Computed values

- magnesium selenate (MgSeO$_{4}$) (space group Cmcm), lattice parameters set to MgCrO$_{4}$ values: DFT-PBEsol mean distance to the closest neighbouring atom 1.722 Å, average Se-site bond length (4 nearest neighbors) 1.664 Å
- Zn3Pb5O8 (space group P4mm), on the lattice of Zn3Sn5O8: PBE+D3(BJ) mean distance to the closest neighbouring atom 2.164 Å, average Pb-site bond length (4 nearest neighbors) 2.305 Å
- ordered Ga$_{0.875}$Al$_{0.125}$N (space group Cm), -1.5% strain along the [010] axis, no transverse cell relaxation: DFT-PBE mean distance to the closest neighbouring atom 1.936 Å, minimum first-shell coordination distance d$_{min}$ of N 1.899 Å, distance from nitrogen to the furthest atom in its first coordination sphere 1.974 Å
- TaNb$_{2}$C$_{3}$ (space group I4/mmm), lattice parameters set to TaNb$_{2}$N$_{3}$ values: DFT-PBEsol mean distance to the closest neighbouring atom 2.178 Å, average C-site bond length (6 nearest neighbors) 2.190 Å
- NbNO (space group I4$_{1}$md), ε$_{biax}$ = +3% in the (001) plane, all other strains zero: DFT-PBEsol mean distance to the closest neighbouring atom 1.941 Å, minimum first-shell coordination distance d$_{min}$ of Nb 1.904 Å, distance from niobium to the furthest atom in its first coordination sphere 2.110 Å
- ordered AlP$_{0.5}$Sb$_{0.5}$ (space group P$\bar{4}$m2), lattice parameters set to Al$_{2}$AsSb values: DFT-PBEsol mean distance to the closest neighbouring atom 2.522 Å, average P-site bond length (4 nearest neighbors) 2.475 Å
- FeNiB2 (space group Pmc21), +1.6% uniaxial strain along [010], other dimensions held: DFT-PBEsol mean distance to the closest neighbouring atom 1.965 Å, minimum first-shell coordination distance d$_{min}$ of B 1.840 Å, distance from boron to the furthest atom in its first coordination sphere 2.165 Å
- Ti$_{3}$SiO$_{8}$ (space group R$\bar{3}$), lattice parameters set to Sn$_{3}$SiO$_{8}$ values: DFT-PBEsol mean distance to the closest neighbouring atom 1.925 Å, average Ti-site bond length (6 nearest neighbors) 2.080 Å